{"formula": "face-centered cubic Pd(111) with a hexagonal La(0001) overlayer", "xc": "r2SCAN+rVV10", "interface separation energy [J m⁻²]": 4.25, "shortest interfacial contact distance [Å]": 2.52, "CPD [eV]": -1.93}
{"formula": "rock salt-type BaO(001) with a Ru(0001) overlayer", "xc": "r2SCAN+rVV10", "remark": "this method failed a lab check: a work of adhesion's change between two substrates", "work of interfacial separation per unit area [J m⁻²]": 0.95, "adhesion work (no more than twice the surface energy of the metal) [J m⁻²]": 0.95, "contact angle θ [degrees]": 135}
{"formula": "pseudobrookite-type Ta3N5(011) with a Pt(111) overlayer", "xc": "r2SCAN+rVV10", "remark": "this method failed its lab check", "work of interfacial separation per unit area [J m⁻²]": 1.79, "adhesion work (no more than twice the surface energy of the metal) [J m⁻²]": 1.79, "contact angle θ [degrees]": 98}
{"formula": "tetragonal ZnGeP2(110) with a cubic AlP(110) overlayer, fit 4", "xc": "r2SCAN+rVV10", "interface separation work (W_sep) [J m⁻²]": 1.20, "shortest interfacial contact distance [Å]": 2.21, "dipole at the interface [eV]": -0.16}
{"formula": "I-42d CuAlS2(101) on Pca21 HfO2(210)", "xc": "r2SCAN+rVV10", "interface separation energy [J m⁻²]": 1.95, "shortest interfacial contact distance [Å]": 1.80, "interfacial dipole energy [eV]": 1.71}
{"formula": "tetragonal TeO2(100) with a B2 NdHg(100) overlayer", "xc": "r2SCAN+rVV10", "remark": "this method failed a lab check: work of separation", "interface separation energy [J m⁻²]": 1.24}
{"formula": "cubic ScPd3(100) with a monoclinic CuAl(001) overlayer", "xc": "r2SCAN+rVV10", "interface separation energy [J m⁻²]": 4.56, "shortest interfacial contact distance [Å]": 2.43, "CPD [eV]": -0.83}
{"formula": "triclinic HfZrO4(001) [baddeleyite (001)] with an orthorhombic TlF3(101) overlayer", "xc": "r2SCAN+rVV10", "interface separation energy [J m⁻²]": 2.03, "shortest interfacial contact distance [Å]": 2.06, "interfacial dipole energy [eV]": 0.44}
{"formula": "Pb(111) on Nb2O5(100) (B-type pentoxide structure)", "xc": "r2SCAN+rVV10", "remark": "this method failed a lab check: a work of adhesion's change between two substrates", "work of interfacial separation per unit area [J m⁻²]": 0.45, "adhesion work (no more than twice the surface energy of the metal) [J m⁻²]": 0.45, "contact angle θ [degrees]": 92}
{"formula": "trigonal BaSb2O6(10-12) with a cubic LaPb3(100) overlayer", "xc": "r2SCAN+rVV10", "remark": "this method failed a lab check: work of separation", "interface separation energy [J m⁻²]": 1.78}
{"formula": "bixbyite Dy2O3(110) with an orthorhombic Sc2Se3(001) overlayer", "xc": "r2SCAN+rVV10", "interface separation energy [J m⁻²]": 1.19, "shortest interfacial contact distance [Å]": 1.98, "interfacial dipole energy [eV]": 1.87}
{"formula": "monoclinic Ta2O5(100) with a hexagonal ScAl3C3(0001) overlayer", "xc": "r2SCAN+rVV10", "interface separation energy [J m⁻²]": 1.47, "shortest interfacial contact distance [Å]": 2.08, "interfacial dipole energy [eV]": -1.97}